Task: estimate the rVV10 result for C11H20As2O3 (P1, no. 1) (remark: doubtful: the result may have an error that comes from the set-up or the analysis).
Answer: d_avg (As site to first-shell neighbours) 1.926 Å

Q: What does r²SCAN give for InAl2BAs4 (Cm, no. 8)?
A: The d_avg (As site to first-shell neighbours) is 2.370 Å.

Task: estimate the r²SCAN result for BaWAs3 (C2/m, no. 12).
Answer: d_avg (As site to first-shell neighbours) 2.473 Å

Q: What does r2SCAN+D3(BJ) give for C7H3F2As (P21/m, no. 11)?
A: The d_avg (As site to first-shell neighbours) is 1.658 Å.

Task: estimate the HSE result for K2CAs2 (C2/m, no. 12).
Answer: d_avg (As site to first-shell neighbours) 1.758 Å

Task: estimate the r²SCAN result for GaAlBAs3 (Cm, no. 8) (remark: doubtful: the result may have an error that comes from the set-up or the analysis).
Answer: d_avg (As site to first-shell neighbours) 2.250 Å

Q: What does HSE give for Mg3As2 (C2/m)?
A: The d_avg (As site to first-shell neighbours) is 2.731 Å.

Q: What does r2SCAN+rVV10 give for Al3B5N5As3 (P3m1, no. 156) (remark: doubtful: the result may have an error that comes from the set-up or the analysis)?
A: The d_avg (As site to first-shell neighbours) is 2.440 Å.